Calculations on the elementary step CHCCHCHC* + * → CHCHC* + CHC* on Ir(100) with rev-vdW-DF2 yield a C–C distance at the transition state (breaking bond) of 2.16 angstrom, a magnitude of the imaginary vibrational wavenumber at the saddle point, slab kept rigid of 323 cm^-1, a transition-state net Bader charge of the adsorbate of -0.71 e and a zero-point energy contribution to the forward activation barrier of -0.11 eV.
Calculations on the reaction CC(O)O* → CO2* + C* on Pt(111) with rev-vdW-DF2 yield a C–C distance at the transition state (breaking bond) of 1.69 angstrom, a magnitude of the imaginary vibrational wavenumber at the saddle point, slab kept rigid of 264 cm^-1, a transition-state net Bader charge of the adsorbate of -0.49 e and a zero-point energy contribution to the forward activation barrier of -0.07 eV.